DFT results

Task: estimate the PBE+D3(BJ) result for Bi$_2$Te$_3$ in No. 166.
Answer: heat of formation -0.23 eV atom⁻¹
As measured, it has a formation enthalpy of -79 kJ/mol (trigonal).

Task: estimate the r²SCAN+rVV10 result for NbTaNa$_2$O$_6$ in No. 146.
Answer: heat of formation -2.83 eV atom⁻¹

Task: estimate the rev-vdW-DF2 result for α-SnSe in No. 62.
Answer: heat of formation -0.48 eV atom⁻¹
As measured, it has a formation enthalpy of -88.7 kJ/mol (298.15 K).

Q: What does rev-vdW-DF2 give for Ba2YZn4O8 in Cmmm (remark: doubtful: it includes the strain energy of another functional's geometry)?
A: The heat of formation is -2.16 eV atom⁻¹.